DFT results

At the DFT (r2SCAN) level, the ($\mathrm{F_{O}}$–$\mathrm{Li_{Ga}}$) defect complex in β-Ga$_2$O$_3$ in C2/m (charge -1, on the O site with 3 Ga at 1.84 to 1.94 Å and the Ga site with 4 O at 1.84 to 1.87 Å, atom: Li with 3 O at 1.84 to 1.90 Å and 1 F at 1.98 Å, part of the defect) shows a Bader charge of Li (ground state) of 0.85 e.
According to DFT (r2SCAN), the ($\mathrm{Li_{Be}}$–$\mathrm{V_{O}}$) defect complex in wurtzite BeO (charge +1, atom: Li with 3 O at 1.77 to 1.80 Å, part of the defect) has a Bader charge of Li (ground state) of 0.83 e.
According to DFT (r2SCAN), an extra Li atom in amorphous W39Si23N38 (relaxed from the largest voids, mean over sites) (remark: a learned potential made the glass) has a Bader charge of Li (at the easiest hop's saddle) of 0.88 e, a Bader volume of Li (at the easiest hop's saddle) of 3.2 Å³, a magnetic moment of Li (at the easiest hop's saddle) of 0 μB and a distance from Li to its nearest atom (at the easiest hop's saddle) of 1.95 Å.
According to DFT (r2SCAN), lithium diffusion via vacancies in AuAl$_2$ intermetallic in Fm$\bar{3}$m (substituting for Al, as a complex with a vacant Al site) has a Bader charge of Li (at the transition state) of 0.86 e, a magnetic moment of Li (at the transition state) of 0 μB, a relaxation volume (at the transition state) of 1.8 Å³, a shortest Li-Au distance (at the transition state) of 2.62 Å and a shortest Li-Al distance (at the transition state) of 2.92 Å.